Calculated properties

* reaction Al(N(CH3)2)3* → Al(N(CH3)2)2* + N(CH3)2* on Al/Sc-terminated Al3Sc(111) precovered with 3.4 N(CH3)2 per nm², 2.03 nm² of surface per periodic cell: harmonic transition-state theory on optB88-vdW//rev-vdW-DF2 (remark: the same calculation in rev-vdW-DF2 missed its lab check on clean surfaces' barriers; the layer rearranges into a higher form than its reference, and a lower one may exist; may be too fast, as any rise to the separated fragments isn't counted) log10 k_fwd (s⁻¹) at 200 °C 3.5, log10 k_fwd (s⁻¹) at 300 °C 4.6, log10 k_fwd (s⁻¹) at 400 °C 5.3
* the reaction CH2* → CH* + H* on Al/Cu-terminated θ-CuAl2(101): rev-vdW-DF2 (remark: this method missed its lab check) reaction barrier measured from the adsorbed reactant 1.15 eV
* amorphous In-Ga mixed oxide with a molar In-to-Ga ratio of 1:2, Ga atom (bonded to 4 O; 3.19 Å from the defect) at an O vacancy holding two H (charge 0; as two H on metals; the missing O was bonded to 1 In and 2 Ga; nearest metals Ga at 2.0 Å, Ga at 2.2 Å, In at 2.3 Å, Ga at 2.8 Å and Ga at 3.5 Å): LAK on r²SCAN geometries (remark: such values missed their lab check; a learned potential made the glass; the sign means little, as η is near 1) ⁷¹Ga quadrupolar coupling constant C_Q 21.2 MHz
* gaseous InMe2(iPr-amd), name: (N,N'-diisopropylacetamidinato)dimethylindium: G0W0@ωB97X-D3(BJ)//ωB97X-D3(BJ) (remark: not checked against measurements) binding energy of the occupied level numbered 14 from the HOMO, degenerate sets counted once 14.3 eV, binding energy of the occupied level numbered 15 from the HOMO, degenerate sets counted once 14.6 eV, binding energy of the occupied level numbered 16 from the HOMO, degenerate sets counted once 15.2 eV, binding energy of the occupied level numbered 17 from the HOMO, degenerate sets counted once 16.0 eV, binding energy of the occupied level numbered 18 from the HOMO, degenerate sets counted once 16.7 eV, binding energy of the occupied level numbered 19 from the HOMO, degenerate sets counted once 17.3 eV
* HZO (space group Pc), substitutional Al on the Hf site paired with substitutional Si on the Hf site, ordered alloy, ground-state structure in each charge state: DFT (r2SCAN) (remark: not checked against measurements) relaxation volume at charge -1, Fermi level at the top of the valence band 1.6 Å³, relaxation volume of the defect with charge -1, electron chemical potential at the CBM -0.5 Å³, strain derivative of the defect formation energy, dE_f/dε, for biaxial tension in the (001) plane, q = -1, E_F at the VBM -101 meV/%, dE_f/dε (uniaxial stress ∥ [100], tensile ε > 0, q = -1, E_F = E_VBM) -84 meV/%
* pristine Pt(111), ordered monolayer of the alkyne C6H10 (R-C≡CH → RCC* + ½ H2, R = butyl), molecular coverage 5 nm⁻², 1 per periodic cell: BEEF-vdW on rev-vdW-DF2 geometries (remark: this kind of calculation missed its lab check; such changes were mostly too negative) work function difference (coated minus uncoated) -2.16 eV
* amorphous phase of In-Ga-Zn-O with 1:1:2 cation stoichiometry, In atom (with a share of the trapped electrons; neighbours O at 2.13, 2.18, 2.31, 2.39 and 2.46 Å; nearest metal Zn at 2.77 Å; 3.63 Å from the defect) at interstitial H (charge -1; as a hydroxyl; nearest metals Zn at 2.4 Å, Zn at 2.4 Å, Zn at 2.5 Å, Zn at 2.8 Å and In at 2.9 Å): r²SCAN ΔSCF (remark: not checked against measurements; a learned potential made the glass; it may ionize in a larger cell; metals trap two of the electrons, and in HSE06 such forms are almost never as stable as charge +1; includes a lasting rearrangement of the glass; without the cell's charged background, about 0.2 eV higher per unit of positive charge) In 3d core-level binding energy shift relative to the In average in the defect-free film -1.03 eV
* amorphous InGaZnO4, reaction Zn-O + NH3 → Zn-NH2 + H-O of one molecule with one Zn-O bond, at one 1.97 Å bond picked as typical, with the attacked Zn bonded to 5 O, and the leaving O to 1 Zn and 3 In at angles of 92°, 115° and 139° to the bond: rev-vdW-DF2 on r²SCAN+rVV10 geometries (remark: barely checked against measurements; a learned potential made the glass; other bonds change too; probably about 0.2 eV too low, to judge by coupled cluster on molecules; the search is unsure in glasses with a metal; includes the molecule's move from another atom, where it may react more easily; the attacked bond doesn't fully break) activation energy E_a from the lowest-energy pre-reaction state at the bond 1.84 eV
* hydroxylated monoclinic HfO2(-111) surface bearing 2.3 terminal OH and 2.3 bridging OH per nm², reaction O-H* + Si3H8 → O-SiH2(SiH3)* + SiH4 (first ligand exchange), calculated in a cell of 1.31 square nanometers: r²SCAN+rVV10 transition-state Hirshfeld charge of the reacting hydrogen atom 0.09 e, ε_HOMO of the product slab relative to the vacuum level after removal of any volatile product -6.88 eV, lowest unoccupied eigenvalue of the final-state slab (E_vac = 0, any gas-phase product removed) -2.06 eV, Δμ_z per cell (z outward, surface after the step minus surface before, any gaseous product removed) 0.09 e Å
* OH on Ru/Si-terminated RuSi(110) (CsCl type) with 13.4 O/nm² precoverage, 0.97 nm² of surface per periodic cell: optB88-vdW//rev-vdW-DF2 (remark: the same calculation in rev-vdW-DF2 missed its lab check on clean surfaces; the surface itself rearranges; the layer rearranges into a lower form than its reference; may include a further rebuilding of the surface) formation energy w.r.t. H2O(g) + H2(g) -1.05 eV, change in adsorbate binding energy from the clean surface (positive = weakened, negative = strengthened) -0.46 eV
* rutile stannic oxide, substitutional Hg on the Sn site, energetically preferred configuration in each charge state: hybrid DFT (HSE06) (remark: not checked against measurements) trap level E_t − E_v (+/0) 0.58 eV, pressure coefficient of ε(+1/0) − E_V 22 meV/GPa, pressure coefficient of the (+1/0) transition level relative to the conduction band, as depth below the CBM 33 meV/GPa
* amorphous In2O3, In atom (bonded to 6 O; 3.44 Å from the defect) at an O vacancy holding one H (charge +1; as H on metal; the missing O was bonded to 3 In; nearest metals In at 2.1 Å, In at 2.2 Å, In at 2.3 Å, In at 3.1 Å and In at 3.2 Å): DFT (r2SCAN) (remark: not checked against measurements; a learned potential made the glass; without the cell's charged background, about 0.2 eV higher per unit of positive charge; with the core hole its sign may differ) initial-state In 1s core-level binding energy shift relative to the In average in the defect-free film 0.11 eV, initial-state In 1s core-level shift (CLS) from the same atom's binding energy in the pristine structure 0.00 eV